DFT results

Task: estimate the r2SCAN molecular dynamics result for the recoil ejection of Si from the surface of α-cristobalite SiO2(101) with 4.9 single silanols per nm², then modified (OH replaced by Cl: 1.2 per nm²) (kick along the outward normal to the Si atom, which has 4 Si-O bonds to the surface and lies 2.77 Å below the highest atom, 1.63 nm² cell at 0 K, one trajectory after a recoil of 30.48 eV).
Answer: Si restoring force (t = 35.39 fs) 3.68 eV/Å, Si restoring force (t = 42.57 fs) 2.61 eV/Å, Si restoring force (t = 53.07 fs) 1.67 eV/Å, Si restoring force (t = 63.57 fs) 0.93 eV/Å and Si restoring force (t = 75.57 fs) 0.41 eV/Å